amorphous InGaZnO4 (cooled at 270 K/ps), Ga atom (bonded to 4 O; 3.47 Å from the defect) at an O vacancy (charge +2; the missing O was bonded to 2 In and 1 Ga; nearest metals Ga at 1.9 Å, In at 2.4 Å, In at 2.6 Å, Ga at 3.5 Å and Ga at 3.5 Å) by LAK on r2SCAN geometries (remark: such values missed their lab check; a learned potential made the glass; the sign means little, as η is near 1) → ⁷¹Ga C_Q 16.4 MHz
alpha-quartz silica (No. 154), Ge<sub>Si</sub>, charge -1, spin 1/2, about C1 symmetry, nucleus: Si with 4 O at 1.60 to 1.64 Å, 2.97 Å from the atom with the most spin by PBEsol on HSE06 geometries (remark: a lower, rearranged state exists; the isotropic part lacks core polarization) → ²⁹Si isotropic hf coupling (A<sub>xx</sub> + A<sub>yy</sub> + A<sub>zz</sub>)/3 6.84 MHz, A<sub>dip</sub>(²⁹Si) (A∥ = A<sub>iso</sub> + 2A_dip) -0.57 MHz
Al-doped tetragonal (P42/nmc) ZrO<sub>2</sub> with Al on 6.25% of cation sites and compensating vacancies on 1.56% of O sites, lattice-matched to the polar phase's (001) plane under 0% biaxial strain, own minimum-energy orientation, cation disorder from a single Zr<sub>30</sub>Al<sub>2</sub>O<sub>63</sub> SQS by HSE06 on r2SCAN+rVV10 geometries (remark: not checked against measurements) → shift of the highest occupied level from its position in the polar Pca2_1 film, using anion alignment -0.14 eV, conduction-band offset relative to the polar Pca21 film (anion-aligned) 0.07 eV
SiO2 on the polar faces of 4H-SiC (model 3), C atom (bonded to 4 Si at 1.90 to 1.96 Å; 1.9 Å from the defect's centre; 1.2 Å into the 4H-SiC from the interface at the Si face (0001) of 4H-SiC) at a Si dangling bond (backed by three C) (charge 0; spin moment 1 μB; 0.7 Å into the 4H-SiC from the interface at the Si face (0001) of 4H-SiC) in a stack by PBEsol ΔSCF on HSE06 geometries (remark: atoms' shifts narrowly missed their lab check; one small model of the interface) → contribution of initial-state effects to the carbon 1s XPS shift compared with the same atom without the defect 0.12 eV, final-state term of ΔE<sub>B</sub>(C 1s) relative to the same atom in the defect-free model -0.08 eV
gaseous Ni(OAc)⁻, triplet, anion of: (acetato)nickel by ωB97X-D3(BJ) (remark: a ground state's spin is unsure) → min. Ni-O distance (centre to ligand) 2.267 Å, longest center-to-ligand Ni–O distance 2.282 Å, O–Ni–O valence angle 58 deg
4H-polytype SiC, (000-1) surface with bilayer steps, remaining dangling bonds terminated by H, reaction SiCl3CH3(g) → SiCl2CH3* + Cl* (dissociative adsorption; SiCl2CH3 goes to the C atom and Cl to the Si atom) at an atom of a step's edge and the lower terrace's nearest (bare Si and bare C), 2.62 nm² surface cell by r2SCAN+rVV10 (remark: this method missed its lab check on barriers) → activation energy with respect to the adsorbed reactant 0.52 eV, ΔE<sub>TS</sub> with reactants at infinite separation as reference 0.00 eV, activation energy of the reverse reaction 0.96 eV, maximum uphill energy along the reaction pathway, from any state to any later one 0.52 eV
Si(111) with a single hydrogen atom chemisorbed on each first-layer silicon atom, etch step (*Si)3Si(OH) + H2O(g) + H2O(g) → (*Si)2Si(OH)2 + *SiH + H2O(g) (H2O breaking the Si-Si back bond, with a second H2O as the proton's relay), 1.15 nm² surface cell by r2SCAN+rVV10 (remark: its k-points omit Γ, so the gap may be too wide) → pre-reaction highest occupied energy level of the slab with respect to vacuum -4.98 eV, pre-reaction lowest unoccupied energy level of the slab with respect to vacuum -3.56 eV, highest occupied energy level of the slab relative to vacuum after the reaction step and removal of any gaseous product -5.02 eV
single Mo adatom on the Ta(110) surface whose outermost layer is one-quarter Ru by transition-state theory on RPBE with r2SCAN+rVV10's prefactor (remark: not checked against measurements; the added element's arrangement is assumed) → Γ<sub>hop</sub> per path in the easiest direction at 25 °C 3.5e-09 s⁻¹, Γ<sub>hop</sub> per path in the easiest direction at 100 °C 6.4e-05 s⁻¹, Γ<sub>hop</sub> per path in the easiest direction at 250 °C 4.7 s⁻¹, Γ<sub>hop</sub> per path in the easiest direction at 400 °C 2300 s⁻¹
one Nb atom on suspended single-layer 1H-MoS<sub>2</sub> with two adjacent S2 double vacancies, each an empty column, at the saddle point for penetration through the sheet by r2SCAN+rVV10 → atom-to-midplane distance of the sheet 0.62 Å, electrons lost by Nb according to Bader charge analysis 1.17 e, Hirshfeld-partitioned spin magnetization on Nb 0.02 Bohr magnetons, total magnetization 1 Bohr magnetons, shortest Nb–Mo distance d<sub>min</sub> 2.30 Å, shortest Nb–S distance d<sub>min</sub> 2.50 Å
initially unpassivated ruthenium (0001) surface with bromine adsorbed to an areal density of 1.3 atoms/nm², 0.76 nm² surface cell by RPBE//r2SCAN+rVV10 (remark: r2SCAN+rVV10 missed its lab check on level shifts) → surface work function 4.64 eV, work function shift with respect to the unmodified surface -0.16 eV
a-Al<sub>2</sub>O<sub>3</sub> slab with 7.2 surface OH per nm², reaction O-[C3H9Si]* + MoOF4 → O-MoOF3* + [C3H9Si]F at a full inhibitor layer of (dimethylamino)trimethylsilane (bound by SiMe3(NMe2) + H* → SiC3H9* + C2H7N; 2.7 per nm²), 1.11 nm² supercell by r2SCAN+rVV10 (remark: not checked against measurements; one patch of a glass that a learned potential made; the slab has a lower form) → adsorbed-product state energy with respect to the isolated reactants -1.38 eV, reaction energy including product desorption, relative to the separated reactants -0.98 eV
a-In-Ga-O (In:Ga = 1:2) containing an Cl_i defect, at a site where it rests at charge -1 as a chloride ion, with Cl bonded to Ga at 2.33 Å, Fermi level at the conduction band minimum, against ½Cl2 by HISS (remark: a learned potential made the glass; not checked against measurements; one site in one model; includes a lasting rearrangement of the glass) → energy of formation for charge state -1 -0.84 eV
B-doped wurtzite Al<sub>0.75</sub>Sc<sub>0.25</sub>N with B on 8.33% of cation sites, (0001) film, -2% epitaxial strain, one Al<sub>32</sub>Sc<sub>12</sub>B<sub>4</sub>N<sub>48</sub> SQS supercell by PBEsol (remark: not checked against measurements) → cell parameter a 3.147 Å, c lattice parameter 5.051 Å
CH<sub>3</sub>CH<sub>2</sub>OH(a) → CH<sub>2</sub>CH<sub>2</sub>OH(a) + H(a) on the Ir(111) surface with a preadsorbed fluorine density of 11.6 atoms/nm², surface cell area 1.03 nm² by RPBE//rev-vdW-DF2 (remark: any barrier to entering the layer is left out) → E<sub>TS</sub> relative to the gas-phase reactant -0.08 eV
alpha-gallium nitride, (O<sub>N</sub> + V<sub>Ga</sub>) complex, charge -1, spin 1/2, about C1 symmetry, nucleus: O with 3 Ga at 1.89 to 1.90 Å, part of the defect, 3.63 Å from the atom with the most spin by r2SCAN on HSE06 geometries → ¹⁷O quadrupolar coupling constant C<sub>Q</sub> 5.84 MHz, N↑ − N↓ in the atom's Voronoi cell 0.001 electrons
monoclinic HfO2 (P21/c), Sn migration by the interstitial mechanism, path: the lowest for long-range travel along one line, charge 0 by r²SCAN (remark: not checked against measurements) → activation barrier for hopping 2.14 eV, migration volume ΔV<sub>m</sub> = ∂E<sub>m</sub>/∂P 8.1 Å³, rate of change of the diffusion barrier with equibiaxial tensile strain in the (001) plane -165 meV/%, dE_m/dε (uniaxial stress ∥ [100], tensile ε > 0) -50 meV/%
H-Si(100) (2×1, singly terminated dimer atoms) relative to a-SiO<sub>2</sub> at a surface OH coverage of 4.1 nm⁻², initial uptake of HfI4 with no inhibitor, precursor pressure at the surface 10 Pa by transition-state theory on ωB97M-V//r2SCAN+rVV10 (no better than guessing on published processes) (remark: r2SCAN+rVV10 missed its lab check on sticking probabilities; first steps on ideal surfaces, not a film's selectivity; one patch of a glass that a learned potential made; the limits are for a further step that takes 1 s or no time; the reference surface relaxed to a lower form; the slab has a lower form; this approach missed its lab check on selectivity) → lower limit of the log10 uptake rate ratio (H-terminated Si/SiO<sub>2</sub>) at 150 °C -19.3, lower limit of the log10 uptake rate ratio (H-terminated Si/SiO<sub>2</sub>) at 250 °C -16.7, lower limit of the log10 uptake rate ratio (H-terminated Si/SiO<sub>2</sub>) at 350 °C -14.8, upper bound of log₁₀ of the uptake rate on hydrogen-terminated silicon relative to SiO<sub>2</sub> at 150 °C -11.4, upper bound of log₁₀ of the uptake rate on hydrogen-terminated silicon relative to SiO<sub>2</sub> at 250 °C -10.3, upper bound of log₁₀ of the uptake rate on hydrogen-terminated silicon relative to SiO<sub>2</sub> at 350 °C -9.5
MoO<sub>2</sub>(C<sub>2</sub>H<sub>5</sub>)I* + H* → MoO<sub>2</sub>I* + C<sub>2</sub>H<sub>6</sub>* step on the (110) surface of Mo by r2SCAN+rVV10//rev-vdW-DF2 (remark: the same calculation in rev-vdW-DF2 missed its lab check; only an estimate, as no saddle converged) → energy barrier measured from the isolated adsorbed reactants 1.09 eV
interstitial H near the orthorhombic Hf<sub>0.5</sub>Zr<sub>0.5</sub>O<sub>2</sub>(100)/amorphous SiO<sub>2</sub> interface, 1.4 Å into the amorphous SiO2 from interface 2, bonded to 1 O at charge +1, bonded to 1 Hf + 1 Zr at charge -1, Fermi level at the VBM of orthorhombic Hf0.5Zr0.5O2, against H2 molecules by HISS (remark: one site in one model; its depth differs with its charge; not checked against measurements) → formation energy for a defect charge of -1 6.08 eV
bare Cu(100), ordered monolayer of the alkyne C14H26 (R-C≡CH → RCC* + ½ H2, R = dodecyl), 4.51 molecules per nm², 2 per cell by optB88-vdW on rev-vdW-DF2 geometries (remark: not checked against measurements; noisy by about 0.05 eV) → work function of the bare surface 4.85 eV
amorphous Ga-Zn-O with Ga:Zn = 1:5, Zn atom (neighbours O at 1.96, 1.97, 1.98 and 2.05 Å; H at 1.84 Å; nearest metal Zn at 2.89 Å; 1.84 Å from the defect) at interstitial H (charge 0; as H on metal; nearest metals Zn at 1.8 Å, Zn at 1.8 Å, Zn at 2.7 Å, Zn at 2.9 Å and Zn at 2.9 Å) by r²SCAN (remark: a learned potential made the glass; this form is never the stable one in HSE06) → l = 0 component of the spin population in the atom's PAW augmentation sphere -0.009 electrons, p-projected spin density integrated over the atomic PAW sphere -0.003 electrons, d contribution to the atomic spin moment inside the PAW sphere 0.063 electrons
β-gallium oxide, Cr<sub>Ga</sub>, 4-fold O-coordinated Ga site, mean distance 1.84 Å, total magnetic moment 1 μB for q = +2 and 2 μB for q = +1, metastable configuration for q = +1 by r²SCAN (remark: the host also self-traps holes; such barriers missed their lab check, and real ones can be far lower) → classical thermal barrier for hole capture from the 1D configuration-coordinate model, starting charge state +1 0.02 eV, Marcus-theory energy barrier to hole capture, initial charge +1 0.03 eV
hydroxylated monoclinic ZrO2(-111), with 4.5 bridging OH per nm², reaction O-H* + Zr(NMe2)4 → O-Zr(NMe2)3* + HNMe2 (Zr(NMe2)4 = tetrakis(dimethylamido)zirconium) at a full inhibitor layer of (dimethylamino)trimethylsilane (bound by SiMe3(NMe2) + H* → SiC3H9* + C2H7N; 3.0 per nm²), less one molecule per cell,, 1.33 nm² cell by HSE06-D3(BJ)//r2SCAN+rVV10 (remark: not checked against measurements; a higher saddle may lie on the way; an unconfirmed saddle) → ΔE‡ relative to the separated reactants -0.90 eV, energy barrier with respect to the adsorbed state 0.44 eV, TS energy on the inhibited surface relative to that on the uninhibited surface, each at its best site 1.90 eV
transition state in the aqueous cleavage of the Ge-Si bond of Ge(SiH3)2(OH)-SiH3 (a cluster model of SiGe) by HF2⁻, 3 further explicit waters, etchant at 1 mol/L, direct path with no adduct; at this point: Ge-F forms, Ge-Si breaks and 2 H transfers by ωB97M-V/SMD//B3LYP-D4 (remark: a structure keeps a stray imaginary mode) → Wiberg index of the scissile Ge–Si bond to the leaving group 0.07, charge of the central Ge in Knizia's intrinsic atomic orbital scheme 0.85 e, IAO charge on the leaving Si -0.22 e, bond order (Wiberg) of the nascent Ge–F bond 0.52